Computed values

formula, symmetry, case, theory, remark, result
Li3CuCl4, R3m, -, HSE06 hybrid DFT, -, computed maximum bandgap in the neighbourhood of the Fermi energy 3.681 eV; computed gap between the highest occupied and lowest unoccupied levels 3.681 eV
Pd₂FeO₆, #162, "nanosheet, 3 ML", v2-sregTM, -, largest local magnetic moment (spin contribution) 1.772 Bohr magnetons
InZnZr₄C₂, #187, -, PET-OMat-S (machine-learned potential), -, Hill shear modulus 61.54 GPa; VRH-averaged elastic modulus E 154.3 GPa; elastic tensor component C11 224.6 GPa; elastic tensor component C12 70.32 GPa; elastic tensor component C13 51.04 GPa; elastic tensor component C33 163.0 GPa
WMoPbK₂O₈, #160, -, GAM, -, E_form -1.81 eV per atom
TaHfCN(11-20) surface, #156, film thickness 7.7 Å, r²SCAN+D3(BJ), -, density of states within about 0.2 eV of the Fermi energy 0.448 states/eV per atom
β-SeO₂, -, -, evGW0@r²SCAN, -, computed maximum bandgap in the neighbourhood of the Fermi energy 5.923 eV; computed gap between the highest occupied and lowest unoccupied levels 5.923 eV
ZrGe₂O₆, #15, "point defect Y_{Zr}, 1 of 4 replaced", r²SCAN+D3(BJ), -, net μ_spin per cell 1 Bohr magnetons; largest local magnetic moment (spin contribution) 0.256 Bohr magnetons
AlTi₄SiN₂, #187, -, r2SCAN meta-GGA, -, E_form -1.31 eV per atom
HgCd₃S₄, #38, -, r2SCAN meta-GGA, -, hole eff. mass (directional harmonic avg.) 0.305 m₀; Hill shear modulus 16.36 GPa; VRH-averaged elastic modulus E 45.01 GPa; VRH Poisson's ratio 0.376; isotropic aggregate VP 3.902 km/s; vt (polycrystal) 1.742 km/s
Ta₃BaK₂O₉, #164, "neutral point defect Baᵢ, 30-site supercell, all Δμ = 0 relative to the elemental phases", DFT (PBEsol), -, formation energy E_f 4.18 eV
Sn₄AgIr₃Sr₂, #115, "point defect Cu_{Ag}, 1 of 4 replaced", r2SCAN meta-GGA, -, lattice constant a 4.606 Å; c lattice constant 10.75 Å; average of the 4 shortest interatomic distances from the doping site 2.581 Å; relative change in volume per atom -0.674 %
Sr3SiO, Pnma, "(100) surface, 14.1 Å film", SevenNet-l3i5+D3(BJ) (machine-learned potential), -, specific surface energy 0.56 J/m^2
CuAg₄La₅, #123, -, HSE06 hybrid DFT, -, density of states within about 0.4 eV of the Fermi energy 0.779 states/eV per atom
Ir3Co, R-3m, "(11-20) surface, 5.4 Å film", HSE06 hybrid DFT, -, computed bandgap energy 0.00 eV
ZrTa2Ir9, P4/mmm, "neutral Ir-on-Ta antisite, 24-atom cell, from the pure elements", OFR2, doubtful: it includes the strain energy of another functional's geometry, formation energy E_f 3.71 eV
Y₈SiSe₃S₄, #166, "point defect Te_{Se}, 1 of 6 replaced", HSE06 hybrid DFT, -, energy of substitution 1.17 eV
AgScTe₂, #160, -, r2SCAN meta-GGA, -, computed bandgap energy 0.56 eV
TiTaMo2, Cmcm, "(001) surface, 9.0 Å film", PET-OMAD-S (machine-learned potential), -, specific surface energy 2.55 J/m^2
SnMgRbCs, #38, "neutral point defect Mg_{Sn} (site 1 of 2), 32-site supercell, all Δμ = 0 relative to the elemental phases", DFT (PBEsol), -, formation energy E_f 1.84 eV
GaScMg(110) surface, #216, film thickness 9.0 Å, DFT-LDA, -, ionisation energy 4.04 eV
MgSc2Al9, P4/mmm, "neutral Al-on-Sc antisite, 48-atom cell", BEEF-vdW, -, density of states within about 0.4 eV of the Fermi energy 0.382 states/eV per atom
LiNbO3-type SnZnO₃, -, -, B1WC, -, volume 11.1 Å³ per atom
AgLa₃O₆(110) surface, #10, film thickness 12.7 Å, r2SCAN meta-GGA, -, ionisation energy 5.61 eV
SbBO₃, #2, "nanosheet, 1 monolayer", HSE03, -, conduction band minimum below the vacuum level 2.16 eV